DFT results

HISS gives Li$_{3}$Cl$_{2}$At (No. 44) a B$_{0}$ of 21 GPa. PET-OMAD-S+D3(BJ) (machine-learned potential) predicts that Bi2SbAsSe2Te4 (Pm) has a B$_{0}$ of 48 GPa. r2SCAN predicts that LaIr$_{2}$Ga$_{2}$ (No. 139) has a B$_{0}$ of 127 GPa. PET-OMat-S (machine-learned potential) gives W$_{3}$VC$_{4}$ (No. 25) a B$_{0}$ of 351 GPa. PBEsol gives Sc$_{3}$FeO (No. 221) a B$_{0}$ of 107 GPa. HSE06 gives HfRh2Cu (Fm-3m) a B$_{0}$ of 196 GPa. PET-OMAD-S (machine-learned potential) gives B$_{2}$AsP (No. 115) a B$_{0}$ of 145 GPa. SevenNet-l3i5 (machine-learned potential) gives ZrCoZnIn (No. 216) a B$_{0}$ of 126 GPa. PBEsol predicts that CrB-type calcium monosilicide has a B$_{0}$ of 57 GPa. PBEsol predicts that Ca$_{6}$ZrSe$_{2}$S$_{6}$ (No. 225) has a B$_{0}$ of 52 GPa. GFN1-xTB (tight binding) gives InGa$_{5}$As$_{5}$Sb (No. 156) a B$_{0}$ of 58 GPa. PET-OMAD-S (machine-learned potential) predicts that RbLiWO4 (I-4) has a B$_{0}$ of 20 GPa.